Simulation summary

compound & symmetry & system & method & remark & result \\
\hline
ZrNF & F-43m, #216 & - & PBE+U & - & lowest optical phonon at the zone centre (negative if imaginary) 258.4 cm⁻¹ \\
tetragonal SrZrO$_{3}$ & I4/mcm, #140 & ε = +1.6% along [001], all other strain components zero & DFT-PBE & doubtful & hole mass (harmonic mean over directions) 2.401 m_e \\
chalcopyrite MgSiN$_{2}$ & I-42d, #122 & - & revPBE & doubtful: the differences between the cells may be largely numerical noise or rounding & electron effective mass 0.43 electron masses \\
MgB$_{2}$TiO$_{6}$ & R-3, #148 & - & MACE-MPA-0 (machine-learned potential) & without LO-TO splitting & highest zone-center phonon 1170 cm⁻¹ \\